DFT results

[r²SCAN+rVV10] Sr3Ce2HfAs6 (space group C2/m, monoclinic): E_f = -1.45 eV/atom
[r²SCAN+U+rVV10] WOCl3 (space group P42/mnm): band gap pressure coefficient = -58.0 meV/GPa, theoretical volume deformation potential of the band gap aV = 0.93 eV, theoretical rate of change of the minimum vertical gap with the natural logarithm of volume = 0.75 eV, d ln M/d ln V = 0.08, bulk modulus under hydrostatic loading = 16.0 GPa
[r2SCAN] LaAu2Zn2 (space group P4/nmm) (remark: elastically unstable): crystal density = 10.7 g/cm³
[r²SCAN+rVV10] C7H5N3O (space group P21/c, monoclinic): effective electron mass in the c direction = 1.9 m_e, electron effective mass m* parallel to the reciprocal axis a* = 2.4 m_e, b-axis electron effective mass = 2.8 m_e
[r2SCAN] V4MoMn5 (space group P4/mmm, tetragonal): magnetic moment = 0.26 μ_B/atom
[r2SCAN] TaWO6 (space group Fm-3m, cubic): reflectivity at 450 nm = 26 %, reflectivity at 550 nm = 17 %, reflectivity at 633 nm = 13 %, reflectivity at 650 nm = 13 %
[r2SCAN] Ti2MnFe3 (space group P63/mmc, hexagonal): Ti local moment = -1.12 Bohr magnetons, Mn local moment = 2.87 Bohr magnetons, Fe local moment = 2.47 Bohr magnetons
[r2SCAN] RbLiSiH6 (space group P312, trigonal): E_f = -0.19 eV/atom